According to GGA-PBEsol, a slab cut parallel to the (111) plane of AuIn$_2$ (about 11 Å thick, with Si for the outermost In) has a density of states within about 0.2 eV of the Fermi level of 0.330 states/eV per atom.

According to r2SCAN+D3(BJ), the (110) surface of AgSe (F-43m) (6.3 Å film) has a density of states within about 0.2 eV of the Fermi level of 1.391 states/eV per atom.